First-principles data

With DD-r2SCAN, we obtain for Bi on Si's site next to interstitial Cl in diamond cubic Si [Fd-3m] (net spin 1 μB at charge +1 and 0 μB at charge 0) (remark: it has rearranged away from the named sites; one charge is never the lowest (negative U); the pair isn't bound at some charges; other motions may carry the capture; such barriers missed their lab check, and real ones can be far lower) a Marcus barrier for valence-band hole capture by the 0 charge state of 0.20 eV.
With r2SCAN-D4//ωB97X-D3(BJ), we obtain for the gas-phase dissociation Pt(CO)3(SMe2) → Pt(CO)2(SMe2) + CO (remark: not checked against measurements) a BDE at 0 K of 0.92 eV.
Calculations on zinc blende AlN with Be on 12.5% of the cation sites and Ti on 12.5% of the cation sites (stress-free, one quasi-random Al36Be6Ti6N48 cell) with r2SCAN+rVV10 yield an effective coordination number of nitrogen of 4.0 and an average length of bonds to N of 1.884 Å.
Calculations on W(CH₃O)₂Br₃ + CH₃OH → W(CH₃O)₃Br₂ + HBr (gas-phase protonolysis) with ωB97M-V//ωB97X-D3(BJ) yield an Eckart κ(T) for the highest transition state at T = 100 °C of 1, an Eckart κ(T) for the highest transition state at T = 200 °C of 1, an Eckart κ(T) for the highest transition state at T = 300 °C of 1 and an Eckart κ(T) for the highest transition state at T = 400 °C of 1.
Calculations on a wurtzite ZnO(0001) capacitor with shorted RuAl(110) electrodes (8 cation planes thick, CsCl-type RuAl strained to fit the film, abrupt single-domain model, at the interface that the polarization points toward) with r2SCAN+rVV10 (remark: not checked against measurements; the electrode is strained by up to 6.2%; an electrode reconstructed) yield a number of contacts from film Zn to electrode Al, normalized by interface area of 11.1 per nm², a minimum distance between Zn in the film and Al in the electrode of 2.63 Å, an average Zn–Al contact length (Zn in the film, Al in the electrode) of 2.74 Å, a number of contacts from film Zn to electrode Ru, normalized by interface area of 17.7 per nm², a minimum distance between Zn in the film and Ru in the electrode of 2.70 Å and an average Zn–Ru contact length (Zn in the film, Ru in the electrode) of 2.82 Å.
Calculations on the gas-phase protolysis TaH3Cp2 + HCOOH → TaH3(HCOO)Cp + CpH with transition-state theory with Eckart tunneling on ωB97M-V//ωB97X-D3(BJ) (remark: this method missed its lab check on rates; part of the path wasn't followed, so the barrier may be higher) yield a log10 k at 100 °C (high-pressure limit, k in cm³ molecule⁻¹ s⁻¹) of -35.4, a log10 k at 200 °C (high-pressure limit, k in cm³ molecule⁻¹ s⁻¹) of -30.9, a log10 k at 300 °C (high-pressure limit, k in cm³ molecule⁻¹ s⁻¹) of -27.9 and a log10 k at 400 °C (high-pressure limit, k in cm³ molecule⁻¹ s⁻¹) of -25.8.
Calculations on the reaction Y-O + NH3 → Y-NH2 + H-O of one molecule with one Y-O bond in Y₂Si₂O₇ with an amorphous structure (at one 2.3 Å bond picked as typical, with the attacked Y bonded to 7 O, and the leaving O to 4 Y at angles of 98°, 105° and 125° to the bond, with the molecule beside it, before it reacts) with r2SCAN+rVV10 (remark: a learned potential made the glass; other bonds change too) yield a QTAIM charge of the attacked Y center of 2.18 e, a Bader effective charge of the departing O atom of -1.40 e, a Bader charge on the N atom of the molecule of -1.31 e and a Bader charge on the transferred H atom of 0.41 e.
Calculations on an O atom (bonded to 2 In and 1 Ga; 2.83 Å from the defect) at interstitial H (charge -1; as H on metal; nearest metals In at 1.8 Å, In at 2.1 Å, Zn at 3.0 Å, In at 3.1 Å and In at 3.4 Å) in amorphous mixed oxide of indium, gallium and zinc in the atomic proportions 4:1:1 with r2SCAN meta-GGA (remark: not checked against measurements; a learned potential made the glass; usually not the lowest form at this charge; without the cell's charged background, about 0.2 eV higher per unit of positive charge; with the core hole its sign may differ) yield an initial-state chemical shift of the O 1s binding energy from its mean in the defect-free film of -0.02 eV and an O 1s binding energy shift without final-state effects, relative to the same atom in the absence of the defect of -0.11 eV.
With r2SCAN+rVV10, we obtain for a C atom (bonded to H and 2 C) of intact adsorbed RuCp2 on clean β-Si₃N₄(0001) surface (surface coverage 0.67 nm⁻²) (remark: the surface is metastable, as it has a lower form; partly dissociated, with a bond stretched by over 18%) a carbon–hydrogen bond length of 1.08 Å, a shortest C-C bond distance of 1.36 Å, a maximum C–C bond length of 1.47 Å and a perpendicular height above the outermost heavy atom of the adsorbate-free substrate of 2.3 Å.
With r2SCAN+rVV10, we obtain for the reaction Si-Si + HBr → Si-Br + H-Si of one molecule with one Si-Si bond in x = 1.75 composition of a-SiOₓ modeled by Si₄₀O₇₀ (in the reacted configuration of a chosen 2.35 Å Si–Si bond whose attacked Si is bonded to 3 O and 1 Si and whose leaving Si is bonded to 3 O and 1 Si at 106°, 109° and 117° to it) (remark: the glass is a bond-switching model; other bonds change too) a Si(attacked)–Si(leaving) distance of 3.11 Å, a distance from the molecule-derived Br to the attacked Si site of 2.40 Å, a distance between the Br of the molecule and the transferred H of 2.79 Å and a distance d(Si–H) between the leaving and transferred atoms of 1.50 Å.
With rev-vdW-DF2, we obtain for the band of the antisymmetric deformation of GeH3 bonded to Ir (2 modes per cell) at the reacting site after the step GeH4 → GeH3* + H* on adsorbate-free Ir(111) (A_cell = 1.0 nm²) (remark: not checked against measurements; the product may have lower forms) an infrared intensity per cell for polarization perpendicular to the surface of 0.3 km/mol.
Calculations on the 11 non-hydroxyl O atoms (those within 4 Å of the defect) at interstitial H (charge -1; as a hydroxyl; nearest metals Ga at 2.4 Å, Ga at 2.5 Å, In at 2.6 Å, Ga at 2.8 Å and In at 3.2 Å) in amorphous mixed oxide of indium, gallium and zinc in the atomic proportions 2:3:1 with r2SCAN meta-GGA (remark: not checked against measurements; a learned potential made the glass; the structure isn't a minimum in HSE06; metals trap two of the electrons, and in HSE06 such forms are almost never as stable as charge +1; without the cell's charged background, about 0.2 eV higher per unit of positive charge) yield an average initial-state O 1s core-level binding energy shift relative to the same atoms in the defect-free structure of -0.06 eV.
Calculations on a F self-interstitial adjacent to substitutional O on the F site (Fᵢ–O(F)) in fluorite CaF₂ (defect charge of 0) with r2SCAN meta-GGA (remark: the ground state's spin is unsure) yield a q_Bader(F) for one atom 0.7 Å from the defect center of -0.32 e, a mean Bader charge on 3 Ca atoms at 2.3 Å from the defect centre of 1.68 e, a mean Bader charge on 3 F atoms at 2.5 Å from the defect centre of -0.84 e, a q_Bader(F) for one atom 3.1 Å from the defect center of -0.84 e, a mean Bader charge on 2 F atoms at 3.2 Å from the defect centre of -0.84 e and a mean Bader charge on 3 F atoms at 3.3 Å from the defect centre of -0.85 e.
With LAK on r2SCAN geometries, we obtain for an O atom (bonded to 3 Ga; 2.66 Å from the defect) at interstitial H (charge -1; as H on metal; nearest metals In at 1.8 Å, Ga at 2.2 Å, Ga at 2.5 Å, Ga at 2.7 Å and In at 2.8 Å) in amorphous mixed oxide of indium, gallium and zinc in the atomic proportions 1:4:1 (remark: such values missed their lab check; a learned potential made the glass; usually not the lowest form at this charge; includes a lasting rearrangement of the glass) a ¹⁷O NMR quadrupolar coupling parameter C_Q of 4.88 MHz.
Calculations on a surface Ti atom (bonded to 2 H and 9 Ti, and to C of the adsorbate; level with the adsorbate-free surface's top heavy atom) beside reacted SiMe2(NMe2)2 (split into C4H10NSi (on Ti), 2 × H (on Ti) and C2H6N (on Ti)) on adsorbate-free Ti(0001) (surface coverage 0.84 nm⁻²) with RPBE ΔSCF on r2SCAN+rVV10 geometries (remark: its lab check passed, but had no case like this; other products may be lower) yield a Ti 2p3/2 core-level binding energy relative to E_F (calibrated against one experimental peak) of 453.86 eV and a Ti 2p3/2 relative binding energy (substrate line set to zero) of 0.13 eV.
With DD-RSH-CAM, we obtain for substitutional Ta on the Mg site (TaMg) in tetragonal MgSe₂Zn [P4̄m2] (alloy with ordered site occupancies) (remark: spin-orbit coupling matters here, and is left out; less sure for a partly filled d or f shell) a (3+/2+) charge transition level above the VBM of 0.79 eV, a (3+/2+) charge transition level below the CBM of 2.96 eV, a (2+/+) charge transition level above the VBM of 1.52 eV, a (2+/+) charge transition level below the CBM of 2.24 eV, a (+/0) charge transition level above the VBM of 3.23 eV and a (+/0) charge transition level below the CBM of 0.52 eV.